Formula	Symmetry	System	Theory	Remark	Result
orthorhombic NbWRuNi5	Pmm2	-1% (001) biaxial strain	r2SCAN	-	volume 12.2 Å³ per atom
monoclinic ZrMo2O8	C2/m	-0.8% [001] uniaxial strain	r²SCAN+D3(BJ)	-	mean electron effective mass 1.00 electron masses
SnGeSeTe	P21/m	-	r²SCAN+rVV10	doubtful: it includes the strain energy of another functional's geometry	formation energy -0.19 eV per atom
OsHBr2Cl4	C2/m	-2% biaxial strain in the (100) plane	rev-vdW-DF2	-	largest spin moment on one atom 1.827 μB; energy relative to the unstrained cell 2.664 meV/atom; mean in-plane stress, positive in tension -0.773 GPa
PdAgGa2	P4/mmm	-	r2SCAN	doubtful: the k-mesh, or the interpolation on it, may be too coarse	lattice constant a 3.126 Å; lattice constant c 6.428 Å
VW4C3	I4/mcm	-	PBEsol	-	volume 11.2 Å³ per atom
Ag3NbS2Se2	Cmm2	-	PBEsol	-	formation energy -0.44 eV per atom
trigonal ZnHgSeTe	P3m1	-	PBEsol	-	formation energy -0.32 eV per atom